Computed values

We ran r²SCAN+rVV10 on r²SCAN geometries on cleavage through a sheet of Bi on Cu sites in the (111) plane of Cu in Fm-3m (4.52 Bi per nm² or 1 per 4 primitive cells of the plane, neutral cell, cut between atomic planes 2.06 Å apart) (remark: the same calculation in r2SCAN missed its lab check; the guests by themselves already part the crystal) and found that its change in the relaxed work of separation per Bi atom (its segregation energy from the crystal to the new surface, negative if it embrittles) is -3.24 eV and its relative change in the relaxed work of separation (from the pure crystal's) is -63.0 %.
When cleavage through a sheet of Bi on Si sites in the (111) plane of silicon in Fd-3m (Γ_Bi = 1.95 nm⁻² (1 per 4 primitive 2D cells), cell charge q = 0, cleaved between atomic planes spaced by 2.36 Å) is calculated with PBEsol on rescaled r²SCAN geometries (remark: not checked against measurements; may be of another magnetic state; may depend on the slab's thickness; less certain, as the guest may lift the face's reconstruction), the change in the relaxed work of separation per Bi atom (its segregation energy from the crystal to the new surface, negative if it embrittles) is -1.80 eV, the relative change in the relaxed work of separation (from the pure crystal's) is -19.9 % and the relaxed work of separation (both faces together) is 2.27 J/m².